Computed values

Crystal  Symmetry  Case  Theory  Result  measured
CuLaBaSe₃  Pnma  -  HSE06  calculated electronic band gap 1.66 eV  -
Nb3B2  P4/mbm  (111) surface  r2SCAN  E_vac − E_F 4.37 eV  Nb3B2 (P4/mbm): work function 3.37 eV (298 K)
VTaO₅  C2/c  -  r2SCAN+U  formation energy from the elements -2.76 eV/atom  -
Mg7Cd16Zn8VSe32  P1  -  r2SCAN+rVV10  mean atomic volume 26.1 Å3/atom  -
Li10Zn4O9  P42/nmc  (301) surface  r2SCAN  surface energy 0.88 J/m2  -
GaMnSi  I4/mmm  -  r2SCAN  minimum anti-site pair energy 1.00 eV  -
Zn₂CaGe₂  I4/mmm  -  r2SCAN  ρ_calc 5.47 g/cm³; energy above the convex hull of competing phases 23 meV per atom; cohesive energy 2.93 eV/atom; DOS(E_F) 0.21 per eV per atom  -
Ta₃HfSi₂  Fmm2  (010) surface plane  r2SCAN  surface energy 2.92 J/m2  -